Within WC, Fe (elemental iron) (Fm-3m) (+1.5% [111] uniaxial strain, lateral dimensions fixed) (remark: doubtful: differences from other cells or methods may come from unequal k-meshes, smearings or other settings) is found to have a maximum site-projected spin moment of 0.444 Bohr magnetons. When unstrained Fe (γ, Fm-3m) is measured, the ordered moment is 0.7 μB (for Fe, neutron diffraction).
AsMnNaO4 (I-4) (ferromagnetic alignment) was studied in DD-RSH-CAM, where its maximum site-projected spin moment equals 4.630 Bohr magnetons.